r2SCAN meta-GGA predicts that the (111) face of orthorhombic BaThRu$_{4}$B$_{4}$ in No. 22 has a surface energy of 1.36 J/m².

DFT (PBE) predicts that the (111) face of cubic Laves phase ThOs$_{2}$ has a surface energy of 2.00 J/m².

r2SCAN meta-GGA predicts that the (01-12) facet of trigonal BaTh2N3 in P-3m1 has a surface energy of 0.81 J/m².

r2SCAN+rVV10 predicts that the (010) face of orthorhombic NbMo$_{2}$Re in No. 71 has a surface energy of 3.34 J/m².

r2SCAN meta-GGA predicts that the (10-10) surface of LiPt3B in P-62m has a surface energy of 1.37 J/m².

r2SCAN+rVV10 predicts that the (100) surface of Pb(OH)Cl in C2/m has a surface energy of 0.33 J/m².

r2SCAN+rVV10 gives the (11-2) surface of BaSeS in P-1 a surface energy of 0.34 J/m².

r2SCAN+rVV10 gives the (110) face of tetragonal Na$_{4}$Li$_{2}$SnO$_{5}$ in No. 107 a surface energy of 1.20 J/m².

r2SCAN meta-GGA predicts that the (100) face of orthorhombic ZnAl$_{8}$As$_{9}$ in No. 44 has a surface energy of 0.83 J/m².

DFT (PBE) gives the (01$\bar{1}$5) face of rhombohedral NbRh$_{4}$ in No. 166 a surface energy of 1.81 J/m².

r2SCAN+rVV10 predicts that the (101) face of tetragonal CsK$_{2}$BN$_{2}$ in No. 139 has a surface energy of 0.42 J/m².

r2SCAN meta-GGA gives the (010) surface of Rh3In5Sn2 in Fmmm a surface energy of 1.01 J/m².